alpha'-Sr₂SiO₄; HSE06; E_f: -3.11 eV per atom; vs experiment: formation enthalpy = -2305 kJ/mol (orthorhombic, 298 K)
(001) Ca₂Pd₃ surface (Cmce); r2SCAN; workfunction: 2.89 eV
(0001) Zr₂Co₃Ga surface (P6₃/mmc); r2SCAN; specific surface energy: 2.14 J m⁻²
Nb2CP (P63/mmc); PBEsol; E_f: -0.89 eV per atom
RhPS (P2₁3); HSE06; calculated minimum vertical gap between the valence and conduction bands: 2.46 eV; calculated E_gap with SO coupling: 2.21 eV
As4S4 (C2/c), interstitial H; the study of a defect in DD-RSH-CAM (with r2SCAN+rVV10's lattice and size correction); donor level below the CBM (DD-RSH-CAM): 1.48 eV; DD-RSH-CAM acceptor transition level of the defect relative to the valence band maximum: 1.52 eV; distance of the deepest charge transition level from the closer band edge, calculated with DD-RSH-CAM: 1.45 eV; DD-RSH-CAM formation energy of H_i⁺ at the VBM referenced to H₂ gas: 0.24 eV
K₂SiSe₃ (P1̄); HSE06; calculated E_g: 3.09 eV
(110) L10 NiCu surface (P4/mmm); r2SCAN; workfunction: 4.81 eV